| Compound | Space group | System | Method | Q_Bader(Na), q = +1 [e] |
|---|---|---|---|---|
| Bi₃SbTe₆ | R3̄m | Na at an interstitial site (Naᵢ), atomically ordered alloy | r²SCAN+rVV10 | 0.82 |